DFT results

InAgO in Cmme, at 2.5 GPa / LDA / average volume per atom: 16.4 Å³/atom
manganese aluminum in Pm-3m / LDA / average volume per atom: 11.8 Å³/atom